Simulation summary

4H-SiC(11$\bar{2}$0), clean before adsorbing 7.5 S nm⁻², removal of one surface atom as CS2(g), periodic surface cell, 1.07 nm² in area by HSE06//r²SCAN+rVV10 (remark: not checked against measurements; an upper bound) → removal energy (at the easiest site found, with any ligands taken from the surface) 4.07 eV
Ge(100)-(2×1), with one H on each dimer atom, after adsorbing 3.1 HCl per nm², removal of one surface atom as GeCl2(g), 1.28 nm² cell by RPBE//r²SCAN+rVV10 (remark: not checked against measurements; a rebuilt layer, which a real surface needn't reach; an upper bound) → removal energy (at the easiest site found, with any ligands taken from the surface) 0.23 eV
Cl/ZrN(100) with 7.2 Cl atoms nm⁻² adsorbed on the originally clean surface, removal of one surface atom as ZrCl(g), periodic surface cell, 0.84 nm² in area by r²SCAN+rVV10 (remark: not checked against measurements; an upper bound) → removal energy (at the easiest site found, with any ligands taken from the surface) 7.91 eV
diamond(111), with one H on each top C atom, after replacing 13.7 H per nm² by F, removal of one surface atom as CF2(g), 0.88 nm² cell by rev-vdW-DF2//r²SCAN+rVV10 (remark: not checked against measurements; an upper bound) → removal energy (at the easiest site found, with any ligands taken from the surface) 7.89 eV